Simulation summary

PtCu3Zn6 in P21/m was studied in r²SCAN, where its formation energy from the elements equals -0.19 eV atom⁻¹.

Within r²SCAN, FrRbAg2F5 in P4/mmm is found to have a formation energy from the elements of -2.04 eV atom⁻¹.

Within r²SCAN, Cu5Au2Si in I4/mmm is found to have a formation energy from the elements of -0.03 eV atom⁻¹.

Within r2SCAN+U+rVV10, Tl3MoBr2Cl6 in P-1 is found to have a formation energy from the elements of -1.00 eV atom⁻¹.

Within r2SCAN+U, LiAgUCl6 in P-31c is found to have a formation energy from the elements of -1.76 eV atom⁻¹.

Nd7Co6Al7 in P4/mbm was studied in r²SCAN, where its formation energy from the elements equals -0.31 eV atom⁻¹.

Within r²SCAN, La4CoPt in C2/c is found to have a formation energy from the elements of -0.42 eV atom⁻¹.

Within r²SCAN, TiCr in P2_1/m is found to have a formation energy from the elements of 0.08 eV atom⁻¹.

C9H12N2O3S in P-1 was studied in r2SCAN+rVV10, where its formation energy from the elements equals -0.28 eV atom⁻¹.

Sc4AlSnN2 in P-6m2 was studied in r²SCAN, where its formation energy from the elements equals -1.32 eV atom⁻¹.

Within r2SCAN+rVV10, KCe2Se4 in Imma is found to have a formation energy from the elements of -1.88 eV atom⁻¹.

Within r2SCAN+U, Cu2Ru3O8 in C2/m is found to have a formation energy from the elements of -1.03 eV atom⁻¹.

ScMgAl4 in F-43m was studied in r²SCAN, where its formation energy from the elements equals -0.24 eV atom⁻¹.

Within r²SCAN, Ag2CmO4 in C2/c is found to have a formation energy from the elements of -1.41 eV atom⁻¹.

Within r²SCAN, Sc4O4S3 in Amm2 is found to have a formation energy from the elements of -2.98 eV atom⁻¹.

Within r2SCAN+rVV10, C8H34Co4N4O18P6 in P-1 is found to have a formation energy from the elements of -0.88 eV atom⁻¹.